DFT results

| Compound | Symmetry | Case | Method | Remark | Result |
|---|---|---|---|---|---|
| ZrCo2Sb2 | I4/mmm, tetragonal | - | r²SCAN+rVV10 | - | near-Fermi-level density of states (DOS, window half-width ≈ 0.2 eV) 0.418 states/eV per atom; spin polarization near the Fermi level -23.41 %; largest local magnetic moment (spin contribution) 0.777 μ_B |
| BeAg2GeS4 | I-4, tetragonal | - | r2SCAN | - | minimum optical phonon frequency ω_min at the Γ point (imaginary modes negative) 36.84 1/cm; average lattice thermal conductivity at room temperature 1.245 W/(m K); κ_ph(300 K) perpendicular to the c axis 1.347 W/(m K); c-axis component of the lattice thermal conductivity tensor at room temperature 1.041 W/(m K); isotopically pure lattice thermal conductivity κ_pure at room temperature, averaged over x, y and z 1.250 W/(m K) |
| NaAlSe2 | C2, monoclinic | +1.2% uniaxial strain along [010] | r2SCAN | - | minimum optical phonon frequency ω_min at the Γ point (imaginary modes negative) 50.64 1/cm; mean electronic dielectric constant ε_∞ 2.816; static refractive index n(0) averaged over directions 1.678 |
| Cd2TiSe2S2 | Fmm2, orthorhombic | - | HISS+SOC | - | calculated lowest direct bandgap 3.000 eV |
| Al5P3As2 | R3m, rhombohedral | - | BEEF-vdW | - | direction-averaged hole mass m_h (harmonic mean) 0.365 m₀ |
| PtPdS4 | P21/c, monoclinic | - | r2SCAN | doubtful: it includes the strain energy of another functional's geometry | enthalpy of formation -0.38 eV/atom |
| LaSc2N | R-3m, rhombohedral | on the lattice of YSc2N | rev-vdW-DF2 | - | calculated E_gap 0.00 eV |
| ZnN6 | C2, monoclinic | +2% uniaxial strain along [100] | DD-RSH-CAM | - | calculated E_gap 6.97 eV |